DFT results

compound, space group, system, method, remark, result
the gas-phase reaction Mn(EtCp)2 + NH3 → Mn(EtCp)(NH2) + EtCpH, -, -, transition-state theory on ωB97M-V//PBE0-D3(BJ), not checked against measurements; the functionals disagree widely; a ground state's spin is unsure; the products need a change of spin; the barrier from the reactants' complex may be much higher, log10 of the rate per molecule in s⁻¹ under 100 Pa of the co-reactant (200 °C) -19.8; log10 of the rate per molecule in s⁻¹ under 100 Pa of the co-reactant (300 °C) -15.9; log10 of the rate per molecule in s⁻¹ under 100 Pa of the co-reactant (400 °C) -13.1
rutile SnO2, P42/mnm, "Ga on Sn's site, charge +1, spin 1, about C2v symmetry, nucleus: Ga with 6 O at 1.90 to 2.21 Å, part of the defect, 2.21 Å from the atom with the most spin", HSE06, -, quadrupole coupling eQVzz/h of ⁶⁹Ga 26.4 MHz; field-gradient asymmetry η 0.20; net spin on the atom (in its Voronoi cell) -0.013 electrons; net s spin on the atom (in its PAW sphere) -0.003 electrons; net p spin on the atom (in its PAW sphere) -0.008 electrons; net d spin on the atom (in its PAW sphere) -0.003 electrons
amorphous Al2O3 with 7.2 OH per nm², -, "reaction O-[C4H12NSi]* + AlMe3 → O-AlMe2* + [C4H12NSi]Me (AlMe3 = trimethylaluminium) at a full inhibitor layer of bis(dimethylamino)dimethylsilane (bound by SiMe2(NMe2)2 + H* → SiC4H12N* + C2H7N; 1.8 per nm²), less one molecule per cell,, 1.11 nm² cell", r2SCAN+rVV10, not checked against measurements; one patch of a glass that a learned potential made; other bonds change too; the slab has a lower form, reaction energy (from the separated reactants to the adsorbed products) -1.86 eV; reaction energy (from the separated reactants to the separated products) -0.89 eV
SiH2Cl + F⁺ + 2e⁻ channel in the electron ionization of gas-phase SiH2FCl, -, -, r2SCAN-D4//ωB97X-D3(BJ), not checked against measurements, thermochemical threshold energy at 0 K 23.94 eV
reaction SiH2Cl2* → SiHCl2* + H* on Ni/Si-terminated NiSi(111) precovered with 1.9 acac per nm², -, "1.54 nm² cell, acac: acetylacetonate", optB88-vdW//rev-vdW-DF2, the same calculation in rev-vdW-DF2 missed its lab check on clean surfaces' barriers; it binds differently on the clean surface; the clean surface's cell may differ in width, "energy of the transition state less that on the clean surface, both relative to the gas -0.24 eV"
titanium nitride TiN, Fm-3m, "freestanding 0.45-nm-thick (110)-oriented thin film, 3 monolayers, 300 K, transport along [1-10], projected onto atomic spheres", r²SCAN, -, "share of the ballistic conductance (layer 1 from the top, Ti/N) 41.1 %; share of the ballistic conductance (layer 2 from the top, Ti/N) 17.7 %"
interstitial H at the (114)[1-10] symmetric tilt grain boundary in C11b MoSi2, -, one solute atom per 0.81 nm², PBEsol, not checked against measurements; the fracture surfaces are metastable, Rice-Wang change in the work of separation per solute atom (negative if embrittling) (solute at its most stable site on either fracture surface) -0.58 eV
fully OH-covered Si-face 4H-SiC(0001) surface (one OH on each surface Si), -, "band of the rock of CH3 bonded to Si (mixed with the Si-O stretch of OH bonded to Si; the highest in wavenumber of 3 such; 4 modes per cell) at the reacting site after the step O-H* + SiMe3(NMe2) → O-SiMe3* + HNMe2, computational cell 1.0 nm² in area", r2SCAN+rVV10, an idealized termination; the product may have lower forms, share of the named motion in the band 60 %
"metal-insulator-metal stack (monoclinic HfO2(010), W(110) electrodes, O excess of 5.6 atoms/nm²)", -, Hf atom (bonded to 7 O at 2.00 to 2.30 Å; bonded to the added O; 2.7 Å into the monoclinic HfO2(010) from the electrode's outer plane) at interstitial O (1.5 Å into the monoclinic HfO2(010) from the electrode's outer plane) in a stack, PBEsol ΔSCF on r2SCAN geometries, "atoms' shifts narrowly missed their lab check; one small model of the interface; a final state screened by an electron from the metal, up to 1 eV under the poorly screened one; the oxide's binding energies are probably too high", "difference of the Hf 4f binding energy from that of gaseous HfF4 (the solid's counted from the Fermi level, and the gas's from the vacuum level) -9.08 eV"
gas-phase reaction Ta(vinyl)F4 → TaHF4 + C2H2, -, -, ωB97M-V//PBE0-D3(BJ), not checked against measurements, activation enthalpy at 298 K (one step) 197.7 kJ/mol; Gibbs energy of activation at 298 K and 1 bar (one step) 198 kJ/mol; Gibbs energy of activation at 500 K and 1 bar (one step) 198 kJ/mol; Gibbs energy of activation at 700 K and 1 bar (one step) 199 kJ/mol
clean Cu2O(111), -, "ordered monolayer of the sulfonic acid C18H38O3S (R-SO3H → RSO3* + H*, R = octadecyl, H* on a surface anion), 3.23 molecules/nm², 1 per cell", rev-vdW-DF2, this kind of calculation missed its lab check; such changes were mostly too negative; a non-stoichiometric surface may be more stable; includes a rearrangement of the surface, "change in work function on coating (the step in the vacuum level, with no band bending) -0.88 eV"
HfZrO4, P-1, "Cu on Hf's site, an ordered alloy", r2SCAN with HSE06 band edges, this method missed its lab check, lowest stable charge -3 e
Si0.5Ge0.5(100) 2×1 with a single H bonded to each dimer atom, -, "etch step (*Ge)2(*GeH)SiH + HCl(g) → (*Ge)2SiHCl + *GeH2 (HCl breaking the Si-Ge dimer bond), reactant-state bonds at one Si centre: r(Si–H) = 1.49 Å, r(Si–Ge) = 2.38/2.39/2.44 Å, cell area = 1.22 nm²", ωB97M-V//r2SCAN+rVV10, r2SCAN+rVV10 missed its lab check on barriers; one random arrangement of the alloy, activation barrier (from the adsorbed state) 1.56 eV; transition-state energy (relative to the separated reactants) 1.40 eV; reverse barrier 2.32 eV; overall barrier (largest rise from any state to a later one) 1.56 eV
cubic Sc2O3, Ia-3, "Sc-site Mg, charge -1, on the Sc site with 6 O at 2.12 Å, atom: O with 3 Sc at 2.05 to 2.13 Å and 1 Mg at 2.13 Å, 2.1 Å from the defect", r2SCAN ΔSCF, such values missed their lab check, core-level O 1s binding-energy shift (relative to the perfect crystal) -0.49 eV; initial-state part of the O 1s shift (relative to the perfect crystal) -0.56 eV; final-state (screening) part of the O 1s shift (relative to the perfect crystal) 0.07 eV
atomic Si on the Pd(100) surface, -, "1.6 Si atoms/nm², most stable site", RPBE on rescaled rev-vdW-DF2 geometries, the same calculation in rev-vdW-DF2 missed its lab check on pure metals, "adsorption energy (Si taken from solid Si, negative if exothermic) -2.15 eV"
polar orthorhombic Hf0.5Zr0.5O2 (space group 29) with cation-site La at 6.25% and compensating O vacancies on 1.56% of the O sublattice, -, "(001) epitaxial film, biaxial strain of -2%, alloy modelled by one Hf15Zr15La2O63 SQS, spatially uniform switching by oxygen transit through the metal planes, via Pbcm", r2SCAN+rVV10, -, mean travel of the anions relative to the cations 0.679 Å; effective charge of an anion over its travel -1.98 e
amorphous InGaZnO4 quenched at 270 K/ps, -, "O atom (bonded to 3 In; 3.48 Å from the defect) at an O vacancy (charge +2; the missing O was bonded to 3 In and 1 Ga; nearest metals In at 2.0 Å, In at 2.2 Å, Ga at 2.8 Å, In at 2.8 Å and In at 3.5 Å)", LAK on r2SCAN geometries, such values missed their lab check; a learned potential made the glass; the structure isn't a minimum in HSE06; includes a lasting rearrangement of the glass, quadrupole coupling C_Q of ¹⁷O 3.53 MHz
the fourth transition state in the aqueous cleavage of the Si-O bond of Si(NH2)2(OH)-OSiH3 (a cluster model of silicon oxynitride) by HF with H3O⁺, -, "3 further explicit waters, etchant at 1 mol/L, its parts already together, associative path; at this point: 2 H transfers", B3LYP-D4/C-PCM, -, Si-O distance (bond to the leaving group) 1.757 Å; magnitude of the imaginary frequency 433 cm-1
alpha-quartz SiO2, P3221, "As on Si's site next to P on Si's site, charge -1, spin 1/2, about C1 symmetry, nucleus: As with 3 O at 1.82 to 2.07 Å, part of the defect and with the most spin", r2SCAN on HSE06 geometries, this charge is never the stable one; the isotropic part lacks core polarization; in a test radical the isotropic part was over 25% off the all-electron value, isotropic ⁷⁵As hyperfine coupling a -5.97 MHz; axial ⁷⁵As hyperfine coupling b (A∥ = a + 2b) 302 MHz
Si-I, -, "pair made of In on a lattice site and B on a lattice site, charge -1, spin 1/2, about C3v symmetry, nucleus: Si with 4 Si at 2.36 Å, 6.33 Å from the atom with the most spin, mean of 3 alike", HSE06, the isotropic part lacks core polarization, isotropic ²⁹Si hyperfine coupling a -2.57 MHz; axial ²⁹Si hyperfine coupling b (A∥ = a + 2b) -1.34 MHz
Rh, Fm-3m, "S interstitial, p(S2) = 1 bar, compound formation neglected", RPBE on rescaled r2SCAN geometries, not checked against measurements, log10 of the solubility in S atoms per host atom (100 °C) -23.4; log10 of the solubility in S atoms per host atom (400 °C) -15.4; log10 of the solubility in S atoms per host atom (800 °C) -11.6
CH3CCH2 adsorbed on the Al/Ir-terminated IrAl(110) surface, -, -, optB88-vdW//rev-vdW-DF2, the same calculation in rev-vdW-DF2 missed its lab check, formation energy (against CH4(g) and H2(g)) 2.42 eV
silver lead oxide Ag5Pb2O6, P-31m, structure optimized with r2SCAN, r2SCAN + spin-orbit coupling, -, ballistic conductance per area (across the (0001) plane) 0.125 ×10¹⁵ S/m²; ballistic conductance per area (across the (10-10) plane) 0.170 ×10¹⁵ S/m²; ballistic conductance per area (across the (11-20) plane) 0.169 ×10¹⁵ S/m²; ballistic conductance per area (across the (10-11) plane) 0.145 ×10¹⁵ S/m²
β-Si3N4(0001) with respective NH2 and NH surface densities of 6.0 and 6.0 nm⁻², -, "reaction N-SiH2Cl* + NH2 → N-SiHCl* + NH3 (hydrogen abstraction by a radical; following N-H* + SiH2Cl2 → N-SiH2Cl* + HCl; the grafted Si is bonded to one NH of the surface), simulation box cross-sectional area: 1.50 nm2", r2SCAN+rVV10, -, N-H distance at the transition state (a bond that the reaction forms) 1.60 Å; Si-H distance at the transition state (a bond that the reaction breaks) 1.56 Å; lower bound on the transition state's imaginary frequency 382 cm-1
reaction Al(CH3)* → Al* + CH3* on Al-terminated γ-TiAl(110), -, -, harmonic transition-state theory on r2SCAN+rVV10//rev-vdW-DF2, the same calculation in rev-vdW-DF2 missed its lab check on barriers; the energy of spin polarization is rev-vdW-DF2's; the slab's lower magnetic state isn't used, "log10 of the forward rate constant in s⁻¹ (200 °C) -2.5; log10 of the forward rate constant in s⁻¹ (300 °C) 0.0; log10 of the forward rate constant in s⁻¹ (400 °C) 1.9; log10 of the backward rate constant in s⁻¹ (300 °C, per site at unit coverages) 11.0"
single Mo adatom on a bilayer of Nb adopting the in-plane lattice of Mo(110), -, -, r2SCAN+rVV10, the added element's arrangement is assumed, distance to the nearest Nb atom (at its lowest site) 2.43 Å; height above the clean surface's outermost atom (at its lowest site) 1.73 Å; Bader charge (at its lowest site) -0.42 e; magnitude of its Hirshfeld spin moment (at its lowest site) 0.00 μB
"NH2/OH/NH-terminated amorphous Si2N2O (1.7, 3.4 and 3.4 groups/nm², respectively)", -, "RuO4 adsorbed, 1.18 nm² of surface per supercell", rev-vdW-DF2//r2SCAN+rVV10, not checked against measurements; an electron probably moves on adsorption; one patch of a glass that a learned potential made; the slab has a lower form, molecular adsorption energy (negative if bound) -0.41 eV
amorphous In-Ga-Zn oxide (In:Ga:Zn = 3:1:1), -, "O atom (neighbours In at 2.11 Å (which has 5 O), In at 2.14 Å (6 O), In at 2.18 Å (6 O), In at 2.31 Å (4 O); 2.59 Å from the defect) at an O vacancy (charge 0; the missing O was bonded to 4 In; nearest metals In at 1.9 Å, In at 2.0 Å, In at 2.6 Å, In at 2.6 Å and In at 3.6 Å), 1 eV broadening, energy scale calibrated to ZnO's measured peak", r2SCAN with a full core hole, not checked against measurements; a learned potential made the glass, peak cross-section of the O K-edge absorption (1st of 4 peaks) 1.06 Mb; peak cross-section of the O K-edge absorption (2nd of 4 peaks) 0.66 Mb; peak cross-section of the O K-edge absorption (3rd of 4 peaks) 0.73 Mb; peak cross-section of the O K-edge absorption (4th of 4 peaks) 0.39 Mb
gaseous Co(SiCl3)(CO)4, -, name: tetracarbonyl(trichlorosilyl)cobalt, ωB97M-V//ωB97X-D3(BJ), -, change in the cation's energy on relaxing from the neutral's geometry -0.88 eV; change in the anion's energy on relaxing from the neutral's geometry -0.78 eV
gaseous PH(CF3)⁻, -, "singlet, anion of: hydrido(trifluoromethyl)phosphorus", ωB97X-D3(BJ), -, P-H distance 1.425 Å; P-C distance 1.850 Å; C-P-H angle 91 degrees
gas-phase DEA channel TiCl3(NSi2H6) + e⁻ → TiCl3 + NSi2H6⁻, -, -, B2GP-PLYP-D3(BJ)//ωB97X-D3(BJ), not checked against measurements, thermochemical threshold energy at 0 K 1.18 eV
interstitial H at the Σ5 (210)[001] symmetric tilt grain boundary in L12 Al3Sc, -, one solute atom per 1.12 nm², RPBE, not checked against measurements, Rice-Wang change in the work of separation per solute atom (negative if embrittling) (solute at its most stable site on either fracture surface) -0.60 eV